Mn₅B₂ (C2/c), +2% [010] uniaxial strain by GGA-PBEsol -> lattice constant a 11.17 Å, lattice constant b 4.460 Å, lattice constant c 5.186 Å, density 7.681 g/cm³, mean distance to the nearest neighbour 2.035 Å, shortest distance from Mn to its first shell of neighbours 2.011 Å
SnGeTe₃ (P3̄1m), under biaxial strain of -2% in the (0001) plane by r²SCAN+rVV10 -> strain normal to the (0001) plane 2.050 %